Computed values

At the HSE06 level, tetragonal O4 Pt2 Sr1 [I4$_1$/a, No. 88] shows a computed band gap in the presence of spin-orbit coupling of 0.00 eV. At the r2SCAN level, tetragonal Bi2 In1 P2 Pt7 [I4/mmm, No. 139] shows a real dielectric function ε$_1$(633 nm) of -2.3 and an imaginary part of the relative permittivity at 633 nm of 32. At the r2SCAN level, monoclinic Ac2 Na1 Nb1 O6 [P2$_1$/c, No. 14] shows a b-axis hole mass m$_h$,b of 3.3 m₀, a hole band mass in a direction inclined at 3° to [001] of 3.6 m₀ and a hole effective mass at 3 degrees from the direction perpendicular to the bc plane of 11 m₀. According to r2SCAN+rVV10, tetragonal Au3 Pd1 Sb4 Sr2 [P$\bar{4}$m2, No. 115] has an imaginary part of the interband dielectric function at 3 eV of 13 and an imaginary part of the interband dielectric function at 5 eV of 7.1. At the r2SCAN+rVV10 level, trigonal Cl6 Er1 In1 Sn1 [P312, No. 149] shows a mean atomic volume of 31.4 A^3/atom. According to r2SCAN, tetragonal Ag1 Mn1 Se4 Zn2 [I$\bar{4}$2m, No. 121] has a principal EFG component V$_{zz}$ at the Ag site of -0.46 ×10²¹ V/m², an EFG asymmetry parameter η at the Ag site of 0.00, a principal EFG component V$_{zz}$ at the Zn site of 0.20 ×10²¹ V/m², an EFG asymmetry parameter η at the Zn site of 0.00, a magnitude of C$_Q$(Zn) of 0.604 MHz and a highest ν$_{NQR}$(Zn) of 0.181 MHz. At the r2SCAN+rVV10 shifted to the HSE06 gap level, orthorhombic In1 S4 Si1 Tl1 [Pnma, No. 62] shows a real part of the refractive index for E ∥ a at 589 nm of 2.47, an index of refraction for b-polarized light (589 nm) of 2.34 and a refractive index for 589 nm light polarised parallel to the c-axis of 2.40. At the r2SCAN level, monoclinic K3 O6 Rh1 Sr2 [C2/m, No. 12] shows an average partial charge on potassium by Bader partitioning of 0.81 e, an average partial charge on strontium by Bader partitioning of 1.56 e, an average partial charge on rhodium by Bader partitioning of 1.74 e and an average partial charge on oxygen by Bader partitioning of -1.22 e. According to r2SCAN, orthorhombic B3 Mo1 V1 [Cmcm, No. 63] has a real dielectric function ε$_1$(633 nm) of -3.5 and an imaginary part of the relative permittivity at 633 nm of 23. At the r2SCAN level, cubic N7 Th2 U2 [Fd$\bar{3}$m, No. 227] shows an imaginary part of the interband dielectric function at 0.5 eV of 24, an imaginary part of the interband dielectric function at 0.75 eV of 16, an imaginary part of the interband dielectric function at 1 eV of 4.3, an imaginary part of the interband dielectric function at 1.25 eV of 2.7, an imaginary part of the interband dielectric function at 1.5 eV of 1.7 and an imaginary part of the interband dielectric function at 2 eV of 1.7. At the r2SCAN+rVV10 level, monoclinic C$_{17}$H$_{20}$Br$_2$O [P2$_1$, No. 4] shows an effective mass of electrons along the crystallographic b axis of 30 m₀ and an effective mass of electrons at an angle of 9° to [101] of 33 m₀. According to r2SCAN, Sr3YAl8 [R3m] has an elastic tensor component C$_{11}$ of 118 GPa, an elastic tensor component C$_{12}$ of 28.9 GPa, an elastic tensor component C$_{13}$ of 29.4 GPa, an elastic tensor component C$_{33}$ of 118 GPa, an elastic tensor component C$_{44}$ of 45.1 GPa and an elastic tensor component C$_{14}$ of 1.5 GPa. At the r2SCAN level, monoclinic H26 Mg7 Sr6 [C2/m, No. 12] shows a Mg–H nearest-neighbor distance of 1.87 Å and a Sr–H nearest-neighbor distance of 2.43 Å. According to r2SCAN, tetragonal Ca2 Pd3 Pt1 Sb4 [P$\bar{4}$m2, No. 115] has a Ca 3d partial density of states at the Fermi level per eV per Ca atom of 0.28, a Pd 4d partial density of states at the Fermi level per eV per Pd atom of 0.24, a Pt 5d partial density of states at the Fermi level per eV per Pt atom of 0.40, a Sb 5s partial density of states at the Fermi level per eV per Sb atom of 0.054 and a Sb 5p partial density of states at the Fermi level per eV per Sb atom of 0.44. At the r2SCAN level, tetragonal Ba1 Ge2 Pt2 [I4/mmm, No. 139] shows a real dielectric function ε$_1$(633 nm) of -7.5 and an imaginary part of the relative permittivity at 633 nm of 12. At the r2SCAN+rVV10 level, monoclinic Ce1 Rb2 Se6 U2 [C2/m, No. 12] shows a b-axis hole mass m$_h$,b of 2.4 m₀ and an effective hole mass parallel to a of 7.1 m₀.